Simulation summary

With r2SCAN on HSE06 geometries, we obtain for the Ti(Hf)–S(O) pair in baddeleyite-type hafnium(IV) oxide (charge -2, spin 1, on the O site with 3 Hf at a mean 2.08 Å, about C1 symmetry, nucleus: Hf with 6 O at 2.05 to 2.32 Å and 1 S at 2.36 Å, 4.42 Å from the atom with the most spin) (remark: hardly checked against measurements for such a metal; the isotropic part lacks core polarization) an isotropic hyperfine coupling constant of ¹⁷⁷Hf of 5.17 MHz and a ¹⁷⁷Hf anisotropic hyperfine parameter b (A∥ = a + 2b) of 0.26 MHz.